Computed values

At the DFT-r2SCAN level, Pd$_{7}$YSb$_{2}$ in No. 139 shows a volume of 18 Å³ per atom. At the r²SCAN+rVV10 level, BaAg$_{2}$Cs$_{3}$Cl$_{9}$ in No. 164 shows a volume of 31 Å³ per atom.